DFT results

r2SCAN+rVV10 run on uncovered Pd(111) surface, reaction ZnEt2 → ZnEt* + Et* (dissociative adsorption), slab model with a 1.05 nm² lateral cell (remark: r2SCAN+rVV10's magnetism here may be an artefact) finished: zero-point correction to ΔE_rxn, from the separated reactants to the product = 0.00 eV
r2SCAN+rVV10 run on hydroxylated α-cristobalite SiO₂(101) with 4.9 single silanols per nm², reaction O-AlMeCl* + OH → O-AlCl(OH)* + Me (ligand's substitution by a radical; following O-H* + AlMe2Cl → O-AlMeCl* + CH4; the grafted Al is bonded to one O and one OH of the surface), slab model with a 1.63 nm² lateral cell finished: ΔZPE of reaction (separated reactants → separated products) = -0.02 eV
r2SCAN+rVV10 run on amorphous-phase Zr₂Al₂O₇, reaction Zr-O + HBr → Zr-Br + H-O of one molecule with one Zr-O bond, one typical site with d(Zr–O) = 2.17 Å, CN(attacked Zr) = 8 O, CN(leaving O) = 1 Al + 2 Zr, angles at O = 97° and 112° to this bond (remark: a learned potential made the glass; other bonds change too; the molecule splits at another bond first; the attacked bond doesn't fully break) finished: change in zero-point energy on reaction (from the free molecule and the empty glass) = 0.15 eV
r2SCAN+rVV10 run on NH₂/NH-terminated β-Si₃N₄(0001) (6.0 NH₂/nm², 6.0 NH/nm²), etch step (*N)2(*NH)SiCl + HF(g) + H2O(g) → (*N)2SiClF···*NH2 + H2O(g) (HF adding across the Si-N back bond (to *NH), with H2O as the proton's relay), simulation box with 1.50 nm² in-plane area (remark: other bonds change too) finished: ΔZPE of reaction (isolated reactants to isolated products) = 0.12 eV
r2SCAN+rVV10 run on bare anatase TiO₂(001), etch step HCl(g) → Cl (on 1 Ti) + H (on 1 O), with the surface's Ti-O parted (HCl splitting its H-Cl bond, starting over Ti and O), periodic surface cell, 1.28 nm² in area (remark: the surface is metastable, as it has a lower form) finished: change in zero-point energy from the separated reactants to the product = 0.13 eV
r2SCAN+rVV10 run on hydrogen-terminated silicon (111) with one Si-H bond per top-layer atom, etch step (*Si)SiI3 + HI(g) → *SiH + SiI4(g) (HI breaking the last Si-Si back bond; once the site has reacted with 2 HI), simulation box with 1.15 nm² in-plane area (remark: may include the relief of strain in an etched pit; other bonds change too; the product probably lies well above its usual form) finished: ΔZPE of reaction (isolated reactants to isolated products) = 0.08 eV
r2SCAN+rVV10 run on amorphous-phase Hf₂Si₂O₅N₂, reaction Hf-O + HCl → Hf-Cl + H-O of one molecule with one Hf-O bond, for one 1.96 Å Hf–O bond selected for low product energy, attacked Hf coordinated by 6 O, leaving O by 2 Hf, Hf–O–Hf angle 147° (remark: a learned potential made the glass; other bonds change too; the molecule splits at another bond first; the attacked bond doesn't fully break) finished: change in zero-point energy on reaction (from the free molecule and the empty glass) = 0.14 eV
r2SCAN+rVV10 run on otherwise hydrogen-terminated Si(110) surface, reaction GeCl3* + H* → GeCl2* + HCl(g) (elimination from an adsorbed fragment; the group's Cl leaves with the other site's H, and its Ge atom bonds to that site) at two bonded surface atoms (Ge-GeCl3 and Ge-H), simulation box cross-sectional area: 1.25 nm2 finished: ZPVE correction to the reaction energy to the separated products = -0.06 eV
r2SCAN+rVV10 run on amorphous-phase ZnSnO₃, reaction Zn-O + H2O → Zn-OH + H-O of one molecule with one Zn-O bond, one typical site: 1.99 Å bond, attacked Zn with 4 O neighbors, leaving O with 4 Zn neighbors, angles to the bond 90°, 109° and 113° (remark: a learned potential made the glass; other bonds change too; the energy may include a settling of the glass; the search may have missed a lower form) finished: change in zero-point energy on reaction (from the free molecule and the empty glass) = 0.13 eV